RhAl2Si2 in #12 was studied in r²SCAN, where its heat of formation equals -0.38 eV per atom.